Simulation summary

Crystal	Symmetry	Case	Functional	Mean surface energy [J/m²]	Mean tensile surface stress averaged over directions [N/m]
(013) CaLa3O4Se3 surface	#38	terminated by 2 O, with CaSe2 beneath and, on the other side, O-terminated, with O and Se beneath	r2SCAN	0.60	1.0